| Compound | Space group | System | Method | Mean transverse strain [%] |
|---|---|---|---|---|
| SrCaCu₂Sb₂ | P3̄m1 | uniaxially strained by -2% along [0001] | GGA-PBE | 0.304 |
| Hf4SnGeSi2O16 | P-4m2 | -1.6% uniaxial strain along [001] | GGA-PBEsol | 0.502 |